Simulation summary

When tetragonal yttrium disilicide is calculated with r²SCAN, the E_form is -0.58 eV/atom.